Simulation summary

Crystal & Space group & Theory & Result \\
\hline
Ti4FeIr3 & I4/mmm & DFT-r2SCAN & nearest neighbours (Ti–Fe) 2.64 Å; nearest neighbours (Ti–Ir) 2.64 Å \\
NiAu3As8 & R-3 & DFT-r2SCAN & nearest neighbours (As–As) 2.42 Å; nearest neighbours (Ni–As) 2.43 Å; nearest neighbours (Au–As) 2.56 Å \\
Er2Pd2Pb & P4/mbm & DFT-r2SCAN & nearest neighbours (Pd–Pd) 2.77 Å; nearest neighbours (Er–Pd) 2.86 Å; nearest neighbours (Pd–Pb) 3.08 Å \\
TlSb2Cl7 & P-1 & r2SCAN+rVV10 & nearest neighbours (Sb–Cl) 2.43 Å; nearest neighbours (Tl–Cl) 3.20 Å \\
Cr3Se8 & R-3 & DFT-r2SCAN & nearest neighbours (Se–Se) 2.39 Å; nearest neighbours (Cr–Se) 2.51 Å \\
K2LaSbTe4 & P2/m & r2SCAN+rVV10 & nearest neighbours (Sb–Te) 3.11 Å; nearest neighbours (La–Te) 3.22 Å; nearest neighbours (K–Te) 3.47 Å \\
Ta2AlC & R3m & DFT-r2SCAN & nearest neighbours (Ta–C) 2.17 Å; nearest neighbours (Ta–Al) 2.84 Å \\
LaMnSi & P4/nmm & DFT-r2SCAN & nearest neighbours (Mn–Si) 2.56 Å; nearest neighbours (La–Si) 3.15 Å \\
LaYPtAg & F-43m & DFT-r2SCAN & nearest neighbours (La–Ag) 3.15 Å; nearest neighbours (La–Pt) 3.15 Å; nearest neighbours (Y–Pt) 3.15 Å \\
K3NaIr2O9 & P63/mmc & DFT-r2SCAN & nearest neighbours (Ir–O) 1.81 Å; nearest neighbours (Na–O) 2.27 Å; nearest neighbours (K–O) 2.94 Å \\
Hg3Cd3Sb2Br6 & P-3m1 & r2SCAN+rVV10 & nearest neighbours (Hg–Sb) 2.67 Å; nearest neighbours (Cd–Br) 2.70 Å \\
MgFeRh4Al2 & P4/mmm & DFT-r2SCAN & nearest neighbours (Fe–Rh) 2.58 Å; nearest neighbours (Rh–Al) 2.58 Å; nearest neighbours (Mg–Rh) 2.62 Å \\
ordered Na1.5Li0.5ThTe3 & C2/m & r2SCAN+rVV10 & nearest neighbours (Th–Te) 3.12 Å; nearest neighbours (Li–Te) 3.14 Å; nearest neighbours (Na–Te) 3.21 Å \\
Y3PdAl3Si2 & P-62m & DFT-r2SCAN & nearest neighbours (Pd–Al) 2.68 Å; nearest neighbours (Al–Si) 2.69 Å; nearest neighbours (Y–Pd) 2.87 Å \\
CrCo & Cm & DFT-r2SCAN & nearest neighbours (Co–Co) 2.41 Å; nearest neighbours (Cr–Cr) 2.42 Å \\
Ni8Ge2B3 & Pmmn & DFT-r2SCAN & nearest neighbours (B–B) 1.81 Å; nearest neighbours (Ni–B) 2.03 Å; nearest neighbours (Ni–Ge) 2.34 Å \\